Computed values

With r2SCAN+D3(BJ), we obtain for Zn$_{8}$InGa$_{3}$Mg$_{4}$ in P$\bar{1}$, No. 2 a volume of 16.7 Å³ per atom.
With PBEsol, we obtain for Fe$_{3}$Co$_{3}$Pt$_{2}$Ni$_{2}$ in P4mm, No. 99 an E$_{f}$ of -0.03 eV per atom.
With SOGGA, we obtain for Si incorporated on the Ga sublattice (10-fold site) in Mg$_{6}$Ga$_{5}$N in R$\bar{3}$c, No. 167 (on 1 of 10 sublattice sites) a D(E) averaged from about 0.4 eV below to about 0.4 eV above E$_{F}$ of 0.295 states/eV per atom.
Calculations on BaSr5Sn2Te8 in Amm2 with PET-OMAD-S (machine-learned potential) yield an E$_{f}$ of -1.35 eV per atom.
With PBEsol, we obtain for a neutral Br vacancy (next to 2 Mg) in CsRb$_{2}$MgBr$_{5}$ in Immm, No. 71 (36-atom supercell) a total spin moment m$_{s}$ of the cell of 1 Bohr magnetons and a max. atomic spin moment m$_{s}$ of 0.074 Bohr magnetons.
Calculations on the (100) surface plane of ZrZn$_{2}$Sb in I$\bar{4}$m2, No. 119 (7.9 Å thick film) with r2SCAN yield a D(E) averaged from about 0.2 eV below to about 0.2 eV above E$_{F}$ of 0.515 states/eV per atom.
Calculations on Fe$_{3}$Ni$_{2}$ in Pmna, No. 53 with HSE06 yield a D(E) averaged from about 0.2 eV below to about 0.2 eV above E$_{F}$ of 0.391 states/eV per atom, a spin polarisation in the vicinity of the Fermi level of -44.51 % and a max. atomic spin moment m$_{s}$ of 3.158 Bohr magnetons. In the lab, Fe0.6Ni0.4 (alloy, Fm-3m) shows an ordered moment of 2.44 μB (polycrystal, for Fe, 298 K, disordered, neutron scattering).
With PBEsol, we obtain for SrCuCo2F8 (010) in Cmmm (10.8 Å film) (remark: doubtful: the cell isn't fully relaxed) an electron work function of 5.52 eV.